1. tetragonal RbK₂Mn₂F₇ (I4/mmm): r²SCAN (remark: not the ground state) magnetic moment per atom 0.83 μB/atom